Calculated properties

Q: What does r2SCAN give for CsK₃S₂ (space group P4̄m2)?
A: The hole effective mass (harmonic mean over directions) is 2.294 m_0.